First-principles data

amorphous Ge$_8$Si$_{29}$Se$_{63}$
functional: r2SCAN meta-GGA
remark: a learned potential made the glass
static dielectric constant: 6.858

amorphous Al50Ca50 oxide
functional: r2SCAN meta-GGA
remark: a learned potential made the glass
static dielectric constant: 10.746

amorphous 88ZrO$_2$·12SiO$_2$
functional: r2SCAN meta-GGA
remark: a learned potential made the glass
static dielectric constant: 22.782

amorphous Ge$_{13}$Sb$_9$Te$_{71}$Se$_7$
functional: r2SCAN+rVV10
remark: a learned potential made the glass
static dielectric constant: 35.4